Calculated properties

r2SCAN on HSE06 geometries run on 4H-silicon carbide, Va_C–Va_Si center, 4H polytype, charge 0, spin 1, on the hexagonal site of Si and the quasi-cubic site of C, about Cs symmetry, nucleus: C with 4 Si at 1.88 to 1.90 Å, 2.98 Å from the atom with the most spin (remark: the ground state is unsure) finished: net spin within the atom's Voronoi cell = 0.030 electrons